Crystal, Symmetry, System, Functional, Remark, Result, expt.
GaAl3P2As2, Amm2, at 6 gigapascals, r2SCAN, -, longest distance from Ga to its first shell of neighbours 2.392 Å; change in volume -6.145 %, -
HgZnSeS, Cc, -, HSE06, -, volume 24.3 Å³/atom, -
LaLuPt2, Amm2, -, HSE06, -, volume 23.2 Å³/atom, -
Sc6Sn2N, P-3m1, -, PBEsol, -, density of states within about 0.2 eV of the Fermi level 1.238 states/eV per atom; shear modulus (Hill average) 54.55 GPa; Young's modulus (Hill average) 134.7 GPa; elastic constant C11 162.6 GPa; elastic constant C12 48.75 GPa; elastic constant C13 45.06 GPa, -
TiNbCo2NiAl, C2/m, -, SevenNet-l3i5 (machine-learned potential), -, highest zone-centre vibration of the computed cell 376.1 cm⁻¹, -
Sc3Sb2Se, Immm, -2.4% uniaxial strain along [100], HSE06, -, lowest optical phonon at the zone centre (negative if imaginary) 64.99 cm⁻¹, -
TaMoN2, Pmm2, -, HISS+SOC, -, density of states within about 0.2 eV of the Fermi level 0.280 states/eV per atom; mean Fermi velocity 5.589 10⁵ m/s, -
CaGeSeO6, P312, -, SevenNet-0 (machine-learned potential), -, shear modulus (Hill average) 55.17 GPa; Young's modulus (Hill average) 141.6 GPa; elastic constant C11 258.0 GPa; elastic constant C12 109.4 GPa; elastic constant C13 52.22 GPa; elastic constant C33 125.3 GPa, -
Cu2ZnGeTe4, I-42m, +0.75% uniaxial strain along [100], r2SCAN, -, volume 27.3 Å³/atom, -
Hf2AlN3, Immm, -, PET-OMat-S (machine-learned potential), -, volume 10.8 Å³/atom, -
Mg2Pt2Ga, C2/m, -, r2SCAN, -, density of states within about 0.4 eV of the Fermi level 0.303 states/eV per atom, -
Ta2Si, I4/mcm, +1.5% (001) biaxial strain, PBEsol, without LO-TO splitting, highest zone-center phonon frequency 449 cm-1, -
BaFeRhP2, I-4m2, -, PBEsol, -, volume 18.3 Å³/atom, -
Zr4CuGa, I422, -, WC, -, calculated band gap 0.00 eV, -
ZrPdPt7, Fmm2, -, r2SCAN, -, density 18.41 g/cm³; mean distance to the nearest neighbour 2.790 Å; lattice constant a 3.953 Å; lattice constant b 12.01 Å; lattice constant c 11.88 Å; mean distance from Pt to its 12 nearest neighbours 2.811 Å, -
Zr2CrFe3, R-3m, -, LDA, not the ground state; doubtful: it relaxed to a cell whose proportions differ from the given one's by over 8%, volume 13.2 Å³/atom, -
GaBP2, P-4m2, -, HSEsol, -, calculated band gap 1.10 eV, -
Mo3Ru, Pm-3n, -, HSEsol+SOC, -, calculated band gap 0.00 eV, "band gap = 0 eV (A15, a metal, no gap)"
Nd2AuZnSi2, P-6m2, at 4 gigapascals, r2SCAN, -, net magnetic moment 1.21 μB/atom, -
WHfSi2, Imm2, -, SevenNet-l3i5 (machine-learned potential), -, formation energy -0.31 eV/atom, -
ScBi3Se2Te4, Pm, -, r²SCAN+D3(BJ), -, highest zone-centre vibration of the computed cell 221.8 cm⁻¹, -
BaCd2AgSi, I4mm, -, r2SCAN, -, "resistivity times mean free path, ρλ (along c) 16.40 10⁻¹⁶ Ω m²", -
TiGe, Cmcm, -, optB88-vdW, -, volume 16.5 Å³/atom, -
HgGaAlSe4, I-4, -, PBEsol, -, bulk modulus 36 GPa, -
Ba3La3AlGa2Si3, C2, lattice parameters set to Ca3La3AlGa2Si3 values, HSEsol, -, calculated band gap 0.00 eV, -
Ti2PtN, R-3m, -, r2SCAN, -, formation energy -1.41 eV/atom, -
LaNiSb2, P4/nmm, +0.5% (110) biaxial strain, r2SCAN, -, strain normal to the (110) plane -0.395 %, -
W2TiMoTe8, P3m1, -, r²SCAN+rVV10, -, calculated band gap 0.00 eV, -
MgSiO3, R32, -, r2SCAN, -, formation energy -2.90 eV/atom, "MgSiO3 (enstatite (orthorhombic), Pbca): formation enthalpy = -3.2063 eV/atom (298.15 K)"
PbCaS2, R-3m, -, TM, -, calculated smallest direct gap 1.834 eV, -
ZnGaAlS2O2, C2, -, PBEsol, -, mean electron effective mass 0.28 m_e, -
Fr2Tl2I3Br, Pm, -2% uniaxial strain along [001], r2SCAN, without LO-TO splitting, highest zone-center phonon frequency 72 cm-1, -